Relaxed structures from a DFT study of interstitial N at the perfect basal screw dislocation in GaN (P63mc)

They can include metastable forms and reference structures, such as a clean host or a free molecule. Learned potentials proposed many of the starting structures, and made any amorphous part.

The defect in the perfect supercell (Ga288N289, charge -1), relaxed in r2SCAN:
577
Lattice="16.5425 -15.5511 0 16.5425 15.5511 0 0 0 12.7345" pbc="T T T"
Ga 14.689 -12.958 0
N 17.937 -12.906 0
N 20.285 -11.06 0
N 14.689 -10.998 0
Ga 18.345 -10.68 0
Ga 12.851 -10.37 0
N 18.378 -8.517 0
N 12.848 -8.414 0
N 23.904 -8.416 0
Ga 9.184 -7.781 0
Ga 14.684 -7.756 0
Ga 20.185 -7.83 0
N 20.215 -5.853 0
N 9.189 -5.829 0
N 14.694 -5.807 0
N 25.737 -5.826 0
Ga 7.351 -5.192 0
Ga 12.86 -5.18 0
Ga 18.378 -5.21 0
Ga 23.896 -5.194 0
N 7.358 -3.243 0
N 12.865 -3.229 0
N 18.381 -3.247 0
N 23.896 -3.239 0
N 29.406 -3.236 0
Ga 3.717 -2.655 0
Ga 9.193 -2.596 0
Ga 14.708 -2.604 0
Ga 20.217 -2.607 0
Ga 25.732 -2.599 0
N 3.781 -0.748 0
N 20.218 -0.651 0
N 9.209 -0.645 0
N 14.71 -0.647 0
N 25.728 -0.646 0
N 31.235 -0.644 0
Ga 1.921 -0.149 0
Ga 7.367 -0.007 0
Ga 12.874 -0.007 0
Ga 18.382 -0.012 0
Ga 23.891 -0.01 0
Ga 29.403 0.003 0
N 2.398 1.601 0
N 7.401 1.949 0
N 12.879 1.947 0
N 18.381 1.943 0
N 23.885 1.944 0
N 29.381 1.955 0
Ga 3.953 2.548 0
Ga 9.226 2.588 0
Ga 14.714 2.585 0
Ga 20.217 2.581 0
Ga 25.721 2.585 0
N 9.211 4.543 0
N 14.711 4.538 0
N 20.217 4.535 0
N 25.722 4.538 0
Ga 7.368 5.181 0
Ga 12.874 5.179 0
Ga 18.381 5.175 0
Ga 23.887 5.175 0
N 12.87 7.131 0
N 18.38 7.127 0
N 23.89 7.126 0
Ga 9.196 7.772 0
Ga 14.707 7.768 0
Ga 20.218 7.766 0
N 14.704 9.718 0
N 20.223 9.716 0
Ga 12.868 10.364 0
Ga 18.382 10.357 0
N 18.39 12.306 0
Ga 14.703 12.957 0
N 15.509 -13.612 1.64
N 11.93 -11.007 1.594
Ga 21.149 -10.38 1.591
Ga 15.567 -10.319 1.611
N 10.098 -8.418 1.593
N 15.59 -8.377 1.593
N 21.144 -8.425 1.594
Ga 11.937 -7.776 1.593
Ga 17.469 -7.831 1.568
Ga 22.976 -7.786 1.59
N 6.438 -5.838 1.593
N 11.943 -5.822 1.592
N 17.46 -5.849 1.589
N 22.979 -5.83 1.591
Ga 10.106 -5.187 1.592
Ga 15.628 -5.198 1.593
Ga 21.135 -5.203 1.585
Ga 26.654 -5.188 1.592
N 4.613 -3.265 1.611
N 10.111 -3.235 1.593
N 15.626 -3.239 1.593
N 21.138 -3.244 1.59
N 26.652 -3.235 1.592
Ga 6.443 -2.599 1.595
Ga 11.948 -2.594 1.592
Ga 17.464 -2.606 1.59
Ga 22.974 -2.604 1.591
Ga 28.49 -2.595 1.592
N 0.898 -0.672 1.591
N 6.466 -0.654 1.599
N 11.957 -0.642 1.593
N 17.465 -0.65 1.591
N 22.973 -0.649 1.592
N 28.483 -0.643 1.592
Ga 4.618 -0.009 1.589
Ga 10.119 -0.004 1.594
Ga 15.628 -0.01 1.591
Ga 21.136 -0.012 1.591
Ga 26.647 -0.005 1.592
Ga 32.158 -0.003 1.593
N 10.134 1.949 1.598
N 15.629 1.945 1.592
N 21.133 1.942 1.591
N 26.634 1.947 1.593
Ga 6.528 2.595 1.623
Ga 11.965 2.587 1.594
Ga 17.465 2.582 1.592
Ga 22.969 2.582 1.592
Ga 28.472 2.589 1.593
N 6.465 4.548 1.599
N 11.96 4.541 1.593
N 17.464 4.536 1.592
N 22.969 4.536 1.592
Ga 10.121 5.181 1.594
Ga 15.627 5.177 1.592
Ga 21.134 5.175 1.592
Ga 26.639 5.18 1.592
N 10.116 7.134 1.593
N 15.625 7.129 1.592
N 21.135 7.127 1.593
Ga 11.952 7.772 1.592
Ga 17.462 7.768 1.592
Ga 22.974 7.764 1.592
N 11.95 9.724 1.592
N 17.462 9.719 1.593
Ga 21.143 10.345 1.6
Ga 15.622 10.358 1.592
N 15.615 12.305 1.592
Ga 17.456 12.939 1.596
Ga 17.288 -12.846 1.724
N 17.375 -10.894 1.709
N 4.744 1.935 1.663
Ga 1.832 0.016 3.148
N 18.36 -13.581 3.173
Ga 14.637 -12.955 3.217
N 14.66 -10.999 3.203
N 20.213 -11.006 3.181
Ga 12.837 -10.362 3.194
Ga 18.378 -10.329 3.216
N 12.85 -8.409 3.188
N 18.388 -8.384 3.2
N 23.903 -8.414 3.186
Ga 9.183 -7.779 3.185
Ga 14.692 -7.764 3.19
Ga 20.225 -7.778 3.183
N 9.188 -5.827 3.185
N 14.697 -5.813 3.189
N 20.224 -5.824 3.184
N 25.736 -5.826 3.184
Ga 7.351 -5.188 3.185
Ga 12.861 -5.183 3.184
Ga 18.378 -5.204 3.176
Ga 23.895 -5.193 3.183
N 7.359 -3.238 3.189
N 12.866 -3.231 3.184
N 18.381 -3.244 3.182
N 23.895 -3.238 3.183
N 29.407 -3.236 3.185
Ga 3.676 -2.592 3.179
Ga 9.194 -2.596 3.186
Ga 14.707 -2.599 3.182
Ga 20.218 -2.608 3.181
Ga 25.732 -2.599 3.184
N 20.219 -0.651 3.183
N 3.673 -0.64 3.176
N 9.208 -0.645 3.188
N 14.71 -0.645 3.184
N 25.728 -0.646 3.184
N 31.236 -0.647 3.189
Ga 7.369 -0.004 3.188
Ga 12.873 -0.005 3.185
Ga 18.382 -0.011 3.182
Ga 23.891 -0.009 3.183
Ga 29.4 -0.005 3.187
N 7.412 1.946 3.217
N 12.879 1.948 3.187
N 18.381 1.943 3.183
N 23.884 1.944 3.184
N 29.355 1.946 3.201
Ga 3.676 2.587 3.151
Ga 9.229 2.591 3.199
Ga 14.714 2.585 3.184
Ga 20.217 2.582 3.183
Ga 25.72 2.586 3.184
N 9.21 4.545 3.188
N 14.712 4.539 3.185
N 20.216 4.536 3.183
N 25.721 4.539 3.185
Ga 7.368 5.184 3.19
Ga 12.874 5.18 3.185
Ga 18.38 5.176 3.184
Ga 23.886 5.176 3.184
N 12.871 7.133 3.184
N 18.379 7.127 3.184
N 23.888 7.129 3.186
Ga 9.195 7.772 3.184
Ga 14.708 7.771 3.185
Ga 20.216 7.765 3.186
N 14.706 9.722 3.186
N 20.217 9.713 3.188
Ga 12.868 10.364 3.184
Ga 18.382 10.36 3.185
N 18.383 12.308 3.186
Ga 14.703 12.956 3.185
N 15.61 -13.593 4.78
Ga 17.458 -12.953 4.782
N 11.921 -11.007 4.784
N 17.452 -11 4.794
Ga 15.613 -10.365 4.776
Ga 21.139 -10.376 4.771
N 10.097 -8.416 4.778
N 15.617 -8.409 4.775
N 21.143 -8.419 4.777
Ga 11.936 -7.774 4.778
Ga 17.457 -7.766 4.778
Ga 22.978 -7.783 4.777
N 6.429 -5.827 4.776
N 11.941 -5.822 4.777
N 17.457 -5.814 4.778
N 22.978 -5.828 4.776
Ga 10.105 -5.185 4.777
Ga 15.621 -5.182 4.778
Ga 21.138 -5.191 4.775
Ga 26.654 -5.188 4.776
N 4.594 -3.233 4.776
N 10.112 -3.233 4.778
N 15.624 -3.23 4.776
N 21.138 -3.237 4.776
N 26.651 -3.236 4.776
Ga 6.431 -2.592 4.774
Ga 11.949 -2.595 4.777
Ga 17.465 -2.602 4.773
Ga 22.975 -2.601 4.775
Ga 28.489 -2.596 4.777
N 0.922 -0.631 4.766
N 6.434 -0.64 4.774
N 11.957 -0.642 4.778
N 17.466 -0.647 4.775
N 22.973 -0.647 4.775
N 28.481 -0.645 4.779
Ga 4.59 0.004 4.769
Ga 10.119 -0.004 4.779
Ga 15.629 -0.008 4.775
Ga 21.135 -0.011 4.774
Ga 26.644 -0.006 4.777
Ga 32.165 0.003 4.772
N 10.136 1.949 4.788
N 15.632 1.946 4.775
N 21.131 1.943 4.774
N 26.625 1.946 4.781
N 4.591 1.956 4.771
Ga 6.435 2.585 4.773
Ga 11.966 2.589 4.781
Ga 17.466 2.583 4.775
Ga 22.966 2.583 4.774
Ga 28.458 2.591 4.787
N 6.44 4.541 4.774
N 11.96 4.542 4.778
N 17.465 4.537 4.776
N 22.967 4.536 4.775
Ga 10.12 5.182 4.779
Ga 15.629 5.178 4.776
Ga 21.132 5.176 4.776
Ga 26.633 5.183 4.779
N 10.117 7.135 4.777
N 15.626 7.131 4.776
N 21.133 7.128 4.777
Ga 11.953 7.773 4.776
Ga 17.463 7.771 4.776
Ga 22.969 7.772 4.776
N 11.95 9.725 4.776
N 17.462 9.722 4.777
Ga 15.626 10.367 4.776
Ga 21.135 10.367 4.776
N 15.626 12.318 4.776
Ga 17.464 12.968 4.771
N 18.378 -13.598 6.367
Ga 14.692 -12.956 6.367
N 14.687 -11.002 6.367
N 20.219 -11.004 6.367
Ga 12.852 -10.367 6.367
Ga 18.377 -10.363 6.367
N 12.857 -8.413 6.367
N 18.379 -8.407 6.367
N 23.901 -8.42 6.367
Ga 9.179 -7.776 6.367
Ga 14.699 -7.777 6.367
Ga 20.22 -7.782 6.367
N 9.184 -5.824 6.367
N 14.7 -5.822 6.367
N 20.22 -5.826 6.367
N 25.735 -5.827 6.367
Ga 7.347 -5.184 6.367
Ga 12.864 -5.185 6.367
Ga 18.382 -5.186 6.367
Ga 23.896 -5.191 6.367
N 7.351 -3.232 6.367
N 12.869 -3.232 6.367
N 18.383 -3.232 6.367
N 23.894 -3.237 6.367
N 29.411 -3.234 6.367
Ga 3.676 -2.588 6.367
Ga 9.189 -2.593 6.367
Ga 14.707 -2.594 6.367
Ga 20.22 -2.6 6.367
Ga 25.731 -2.599 6.367
N 3.677 -0.637 6.367
N 9.193 -0.641 6.367
N 14.712 -0.642 6.367
N 20.22 -0.646 6.367
N 25.725 -0.647 6.367
N 31.245 -0.638 6.367
Ga 1.836 0.001 6.367
Ga 7.351 -0.001 6.367
Ga 12.876 -0.004 6.367
Ga 18.382 -0.01 6.367
Ga 23.888 -0.009 6.367
Ga 29.406 -0.002 6.367
N 12.886 1.948 6.367
N 18.381 1.944 6.367
N 23.877 1.944 6.367
N 7.358 1.951 6.367
N 29.392 1.952 6.367
Ga 3.677 2.591 6.367
Ga 9.197 2.587 6.367
Ga 14.718 2.586 6.367
Ga 20.217 2.582 6.367
Ga 25.709 2.587 6.367
N 9.198 4.542 6.367
N 14.713 4.54 6.367
N 20.216 4.535 6.367
N 25.713 4.54 6.367
Ga 7.355 5.176 6.367
Ga 12.877 5.181 6.367
Ga 18.381 5.177 6.367
Ga 23.881 5.18 6.367
N 12.873 7.134 6.367
N 18.38 7.129 6.367
N 23.885 7.132 6.367
Ga 9.194 7.771 6.367
Ga 14.709 7.774 6.367
Ga 20.216 7.773 6.367
N 14.707 9.725 6.367
N 20.216 9.725 6.367
Ga 12.87 10.365 6.367
Ga 18.379 10.371 6.367
N 18.379 12.323 6.367
Ga 14.707 12.961 6.367
N 17.452 -11 7.941
N 10.136 1.949 7.947
Ga 28.458 2.591 7.948
N 15.61 -13.593 7.955
Ga 17.458 -12.953 7.952
N 11.921 -11.007 7.951
Ga 15.613 -10.365 7.958
Ga 21.139 -10.376 7.964
N 10.097 -8.416 7.957
N 15.617 -8.409 7.959
N 21.143 -8.419 7.958
Ga 11.936 -7.774 7.957
Ga 17.457 -7.766 7.956
Ga 22.978 -7.783 7.958
N 6.429 -5.827 7.959
N 11.941 -5.822 7.958
N 17.457 -5.814 7.956
N 22.978 -5.828 7.958
Ga 10.105 -5.185 7.958
Ga 15.621 -5.182 7.957
Ga 21.138 -5.191 7.96
Ga 26.654 -5.188 7.959
N 4.594 -3.233 7.959
N 10.112 -3.233 7.956
N 15.624 -3.23 7.958
N 21.138 -3.237 7.959
N 26.651 -3.236 7.959
Ga 6.431 -2.592 7.96
Ga 11.949 -2.595 7.958
Ga 17.465 -2.602 7.962
Ga 22.975 -2.601 7.96
Ga 28.489 -2.596 7.958
N 0.922 -0.631 7.969
N 6.434 -0.64 7.96
N 11.957 -0.642 7.957
N 17.466 -0.647 7.96
N 22.973 -0.647 7.96
N 28.481 -0.645 7.955
Ga 4.59 0.004 7.966
Ga 10.119 -0.004 7.955
Ga 15.629 -0.008 7.96
Ga 21.135 -0.011 7.96
Ga 26.644 -0.006 7.957
Ga 32.165 0.003 7.962
N 15.632 1.946 7.96
N 21.131 1.943 7.96
N 26.625 1.946 7.953
N 4.591 1.956 7.964
Ga 6.435 2.585 7.961
Ga 11.966 2.589 7.954
Ga 17.466 2.583 7.96
Ga 22.966 2.583 7.96
N 6.44 4.541 7.96
N 11.96 4.542 7.957
N 17.465 4.537 7.959
N 22.967 4.536 7.96
Ga 10.12 5.182 7.955
Ga 15.629 5.178 7.959
Ga 21.132 5.176 7.959
Ga 26.633 5.183 7.956
N 10.117 7.135 7.958
N 15.626 7.131 7.959
N 21.133 7.128 7.957
Ga 11.953 7.773 7.958
Ga 17.463 7.771 7.958
Ga 22.969 7.772 7.959
N 11.95 9.725 7.958
N 17.462 9.722 7.957
Ga 15.626 10.367 7.959
Ga 21.135 10.367 7.959
N 15.626 12.318 7.959
Ga 17.464 12.968 7.963
Ga 14.637 -12.955 9.518
N 14.66 -10.999 9.532
Ga 12.837 -10.362 9.541
Ga 18.378 -10.329 9.518
N 12.85 -8.409 9.547
N 18.388 -8.384 9.534
N 23.903 -8.414 9.549
Ga 14.692 -7.764 9.544
N 9.188 -5.827 9.55
N 14.697 -5.813 9.546
Ga 7.351 -5.188 9.549
N 7.359 -3.238 9.545
Ga 9.194 -2.596 9.549
N 9.208 -0.645 9.546
N 31.235 -0.647 9.545
Ga 7.369 -0.004 9.546
Ga 12.873 -0.005 9.55
Ga 29.4 -0.005 9.548
N 7.412 1.946 9.518
N 12.879 1.948 9.548
N 29.355 1.946 9.533
Ga 9.229 2.591 9.536
N 9.21 4.545 9.547
Ga 7.368 5.184 9.545
Ga 12.874 5.18 9.55
N 23.888 7.129 9.548
Ga 14.708 7.771 9.55
Ga 20.216 7.765 9.549
N 14.706 9.722 9.549
N 20.217 9.713 9.546
Ga 18.382 10.36 9.549
N 18.383 12.308 9.548
Ga 14.703 12.956 9.55
N 18.36 -13.581 9.562
N 20.213 -11.006 9.554
Ga 9.183 -7.779 9.55
Ga 20.225 -7.778 9.552
N 20.224 -5.824 9.551
N 25.736 -5.826 9.551
Ga 12.861 -5.183 9.55
Ga 18.378 -5.204 9.559
Ga 23.895 -5.193 9.552
N 12.866 -3.231 9.55
N 18.381 -3.244 9.553
N 23.895 -3.238 9.551
N 29.407 -3.236 9.55
Ga 3.676 -2.592 9.555
Ga 14.707 -2.599 9.552
Ga 20.218 -2.608 9.553
Ga 25.732 -2.599 9.551
N 20.219 -0.651 9.552
N 3.673 -0.64 9.558
N 14.71 -0.645 9.551
N 25.728 -0.646 9.551
Ga 1.832 0.016 9.586
Ga 18.382 -0.011 9.552
Ga 23.891 -0.009 9.551
N 18.381 1.943 9.552
N 23.884 1.944 9.551
Ga 3.676 2.587 9.584
Ga 14.714 2.585 9.55
Ga 20.217 2.582 9.552
Ga 25.72 2.586 9.55
N 14.712 4.539 9.55
N 20.216 4.536 9.551
N 25.721 4.539 9.55
Ga 18.38 5.176 9.551
Ga 23.886 5.176 9.55
N 12.871 7.133 9.55
N 18.379 7.127 9.55
Ga 9.195 7.772 9.55
Ga 12.868 10.364 9.55
Ga 17.287 -12.845 11.011
N 17.375 -10.894 11.026
N 15.509 -13.612 11.094
N 11.93 -11.007 11.14
Ga 21.149 -10.38 11.144
Ga 15.567 -10.319 11.124
N 10.098 -8.418 11.141
N 15.59 -8.377 11.142
N 21.144 -8.425 11.141
Ga 11.937 -7.776 11.142
Ga 22.976 -7.786 11.145
N 6.438 -5.838 11.141
N 11.943 -5.822 11.142
N 17.46 -5.849 11.146
N 22.979 -5.83 11.143
Ga 10.106 -5.187 11.142
Ga 15.628 -5.198 11.142
Ga 21.135 -5.203 11.15
Ga 26.654 -5.188 11.143
N 4.613 -3.265 11.124
N 10.111 -3.235 11.142
N 15.626 -3.239 11.142
N 21.138 -3.244 11.145
N 26.652 -3.235 11.143
Ga 6.443 -2.599 11.14
Ga 11.948 -2.594 11.142
Ga 17.464 -2.606 11.144
Ga 22.974 -2.604 11.143
Ga 28.49 -2.595 11.143
N 0.898 -0.672 11.143
N 6.466 -0.654 11.136
N 11.957 -0.642 11.142
N 17.465 -0.65 11.143
N 22.973 -0.649 11.143
N 28.483 -0.643 11.142
Ga 4.618 -0.009 11.146
Ga 10.119 -0.004 11.141
Ga 15.628 -0.01 11.143
Ga 21.136 -0.012 11.143
Ga 26.647 -0.005 11.142
Ga 32.157 -0.003 11.142
N 4.744 1.935 11.072
N 10.134 1.949 11.137
N 15.629 1.945 11.143
N 21.133 1.942 11.143
N 26.634 1.947 11.142
Ga 6.528 2.595 11.111
Ga 11.965 2.587 11.141
Ga 17.465 2.582 11.143
Ga 22.969 2.582 11.143
Ga 28.472 2.589 11.141
N 6.465 4.548 11.136
N 11.96 4.541 11.142
N 17.464 4.536 11.143
N 22.969 4.536 11.143
Ga 10.121 5.181 11.141
Ga 15.627 5.177 11.143
Ga 21.134 5.175 11.143
Ga 26.639 5.18 11.142
N 10.116 7.134 11.142
N 15.625 7.129 11.142
N 21.135 7.127 11.142
Ga 11.952 7.772 11.143
Ga 17.462 7.768 11.142
Ga 22.974 7.764 11.142
N 11.95 9.724 11.142
N 17.462 9.719 11.142
Ga 21.143 10.345 11.135
Ga 15.622 10.358 11.143
N 15.615 12.305 11.143
Ga 17.456 12.939 11.139
Ga 17.469 -7.831 11.167
